DFT results

dissociative attachment process e + SiFCl₂Br → Cl + SiFClBr⁻ in the gas phase / r²SCAN-D4//ωB97X-D3(BJ) (remark: not checked against measurements) / thermochemical onset at 0 K: 1.95 eV
the gas-phase dissociative ionization e⁻ + NbH2 → NbH + H⁺ + 2 e⁻ / ωB97M-V//ωB97X-D3(BJ) (remark: not checked against measurements) / thermochemical onset at 0 K: 16.20 eV
gas-phase dissociative ionization e⁻ + YMeCl2 → YCl2 + CH3⁺ + 2 e⁻ / CCSD(T)//ωB97X-D3(BJ) (remark: not checked against measurements) / thermochemical onset at 0 K: 12.70 eV
the gas-phase dissociative ionization e⁻ + AlCl2(OSiH3) → AlCl2 + SiH3O⁺ (rearranged) + 2 e⁻ / CCSD(T)//ωB97X-D3(BJ) (remark: not checked against measurements) / thermochemical onset at 0 K: 11.96 eV
gas-phase negative ion formation via e⁻ + MoO₂Cl → MoO₂ + Cl⁻ / B2GP-PLYP-D3(BJ)//ωB97X-D3(BJ) (remark: not checked against measurements) / thermochemical onset at 0 K: 1.12 eV
the gas-phase dissociative electron attachment e⁻ + Ir(iPr-amd) → Ir⁻ + iPr-amd, iPr-amd: N,N'-diisopropylacetamidinato / r²SCAN-D4//ωB97X-D3(BJ) (remark: not checked against measurements) / thermochemical onset at 0 K: 1.61 eV
dissociative electron attachment to gas-phase InBr producing In⁻ and Br / r²SCAN-D4//ωB97X-D3(BJ) (remark: not checked against measurements; an atom's spin-orbit lowering may be too small) / thermochemical onset at 0 K: 3.49 eV
gas-phase ion-pair formation e⁻ + BH2Me → BH2⁺ + CH3⁻ + e⁻ / ωB97M-V//ωB97X-D3(BJ) (remark: not checked against measurements) / thermochemical onset at 0 K: 12.68 eV
gas-phase EI fragmentation GeClBr₂ + e⁻ → [GeBr₂]⁺ + Cl + 2e⁻ / PBE0-D3(BJ)//ωB97X-D3(BJ) (remark: not checked against measurements) / thermochemical onset at 0 K: 11.66 eV
gas-phase dissociative ionization e⁻ + ZnMe(NCO) → ZnMe + NCO⁺ + 2 e⁻ / CCSD(T)//ωB97X-D3(BJ) (remark: not checked against measurements) / thermochemical onset at 0 K: 16.45 eV
gas-phase negative ion formation via e⁻ + ClF₄ → ClF₃ + F⁻ / B2GP-PLYP-D3(BJ)//ωB97X-D3(BJ) (remark: not checked against measurements) / thermochemical onset at 0 K: -2.89 eV
gas-phase negative ion formation via e⁻ + PCl₂Br → PClBr + Cl⁻ / r²SCAN-D4//ωB97X-D3(BJ) (remark: not checked against measurements) / thermochemical onset at 0 K: -0.37 eV
polar dissociation of an isolated CoBr(CO) molecule to CoBr⁻ and CO⁺ by electron impact / r²SCAN-D4//ωB97X-D3(BJ) (remark: not checked against measurements; a ground state's spin is unsure) / thermochemical onset at 0 K: 14.51 eV
the gas-phase dissociative electron attachment e⁻ + TiF(NMe2) → Ti(NMe2)⁻ + F / r²SCAN-D4//ωB97X-D3(BJ) (remark: not checked against measurements) / thermochemical onset at 0 K: 6.10 eV
gas-phase EI fragmentation S₃ + e⁻ → [S₂]⁺ + S + 2e⁻, parent molecule: trisulfur / PBE0-D3(BJ)//ωB97X-D3(BJ) (remark: not checked against measurements) / thermochemical onset at 0 K: 12.12 eV
Cl⁻ + AlCl₂(OH₂)⁺ ion-pair channel of gas-phase AlCl₃(OH₂) under electron impact / ωB97M-V//ωB97X-D3(BJ) (remark: not checked against measurements) / thermochemical onset at 0 K: 7.93 eV
the gas-phase dissociative electron attachment e⁻ + WF5(NCO) → WF5 + NCO⁻ / ωB97M-V//ωB97X-D3(BJ) (remark: not checked against measurements) / thermochemical onset at 0 K: 0.06 eV
gas-phase dissociative electron attachment e⁻ + Sc(vinyl)Cl2 → Sc(vinyl)Cl + Cl⁻ / PBE0-D3(BJ)//ωB97X-D3(BJ) (remark: not checked against measurements) / thermochemical onset at 0 K: 1.69 eV
electron-induced loss of a singly charged chlorine cation from gas-phase ZrCl(OH)₂ leaving neutral Zr(OH)₂ and 2 free electrons / r²SCAN-D4//ωB97X-D3(BJ) (remark: not checked against measurements; a ground state's spin is unsure) / thermochemical onset at 0 K: 18.49 eV
electron-induced loss of a singly charged iodine cation from gas-phase LuI₃ leaving neutral LuI₂ and 2 free electrons / CCSD(T)//ωB97X-D3(BJ) (remark: not checked against measurements; includes a large, rough spin-orbit shift) / thermochemical onset at 0 K: 13.97 eV
gas-phase negative ion formation via e⁻ + MoF₆ → MoF₅ + F⁻ / PBE0-D3(BJ)//ωB97X-D3(BJ) (remark: not checked against measurements) / thermochemical onset at 0 K: 0.38 eV
the gas-phase dissociative electron attachment e⁻ + RuF(CO)3 → Ru(CO)3 + F⁻ / ωB97M-V//ωB97X-D3(BJ) (remark: not checked against measurements) / thermochemical onset at 0 K: 1.04 eV
the gas-phase dissociative ionization e⁻ + Ga(C5Me5)Me2 → GaMe2 + C5Me5⁺ + 2 e⁻ / r²SCAN-D4//ωB97X-D3(BJ) (remark: not checked against measurements) / thermochemical onset at 0 K: 9.12 eV
dissociative attachment process e + SiHClBr₂ → Br + SiHClBr⁻ in the gas phase / ωB97M-V//ωB97X-D3(BJ) (remark: not checked against measurements) / thermochemical onset at 0 K: 1.37 eV
gas-phase negative ion formation via e⁻ + VS₂ → VS + S⁻ / B2GP-PLYP-D3(BJ)//ωB97X-D3(BJ) (remark: not checked against measurements; spin-contaminated) / thermochemical onset at 0 K: 2.20 eV
dissociative attachment process e + NH₂Br → Br + NH₂⁻ in the gas phase / PBE0-D3(BJ)//ωB97X-D3(BJ) (remark: not checked against measurements) / thermochemical onset at 0 K: 1.59 eV
gas-phase dissociative electron attachment e⁻ + SiMe3Cl → SiMe3 + Cl⁻ / PBE0-D3(BJ)//ωB97X-D3(BJ) (remark: not checked against measurements) / thermochemical onset at 0 K: 1.43 eV
gas-phase ion-pair formation e⁻ + Si(O)MeF → SiOF⁻ + CH3⁺ + e⁻ / CCSD(T)//ωB97X-D3(BJ) (remark: not checked against measurements) / thermochemical onset at 0 K: 10.62 eV
gas-phase dissociative ionization e⁻ + acnac → CH3NCCHC(O)CH3 + CH3⁺ + 2 e⁻, parent molecule: the neutral radical of the 4-methylamino-3-penten-2-onato ligand / ωB97M-V//ωB97X-D3(BJ) (remark: not checked against measurements) / thermochemical onset at 0 K: 11.35 eV
gas-phase dissociative ionization e⁻ + Ta(NEt2)3 → Ta(NEt2)2 + NEt2⁺ (rearranged) + 2 e⁻ / B2GP-PLYP-D3(BJ)//ωB97X-D3(BJ) (remark: not checked against measurements) / thermochemical onset at 0 K: 8.85 eV
the gas-phase ion-pair formation e⁻ + AlH2(NH2) → AlH2⁺ + NH2⁻ + e⁻ / CCSD(T)//ωB97X-D3(BJ) (remark: not checked against measurements) / thermochemical onset at 0 K: 11.05 eV
gas-phase dissociative ionization e⁻ + GeMe3(OCH2CF3) → GeMe3 + OCH2CF3⁺ (rearranged) + 2 e⁻ / r²SCAN-D4//ωB97X-D3(BJ) (remark: not checked against measurements) / thermochemical onset at 0 K: 11.88 eV